{"formula": "(10-11)-oriented hexagonal diamond Si surface", "sg": "P6_3/mmc, hexagonal", "case": "13.2 Å film, hydrogen-capped", "xc": "HSE06", "ionization potential [eV]": 4.89}
{"formula": "PbAt2", "sg": "P63mc", "case": "sheet, 1 layer", "xc": "mBEEF", "hole mass (harmonic mean over directions) [m_e]": 1.021}
{"formula": "Pd5AgAu2", "sg": "Cmmm, orthorhombic", "xc": "r2SCAN", "density of states within about 0.4 eV of the Fermi level [states/eV per atom]": 1.062, "shear modulus (Hill average) [GPa]": 46.01, "Young's modulus (Hill average) [GPa]": 126.3, "energy of mixing from Pd5Ag3 and Pd5Au3 in the Cmmm structure [meV/atom]": -12.13, "Poisson's ratio (Hill average)": 0.373, "longitudinal speed of sound in a polycrystal [km/s]": 4.086}
{"formula": "IrSbTe", "sg": "P2_13, cubic", "case": "substitutional Pb impurity at the Sb site (Pb(Sb)), 1 in 8", "xc": "HSE06", "remark": "doubtful: it includes the strain energy of another functional's geometry", "substitution energy [eV]": 1.74}